Calculated properties

[B3LYP-D4/C-PCM with 12 explicit outer waters] [Ga(C6H5O3)(H2O)4]2+ in water, octahedral, singlet, ligand bound by 1 carbonyl O and 1 phenolic O; ligand, in any protonation state: maltolate: mean bond length from Ga to the ligand's phenolic O = 1.971 Å, mean bond length from Ga to the ligand's carbonyl O = 2.007 Å, mean bond length from Ga to water = 2.005 Å, number of hydrogen bonds donated to the outer waters = 8, number of hydrogen bonds accepted from the outer waters = 3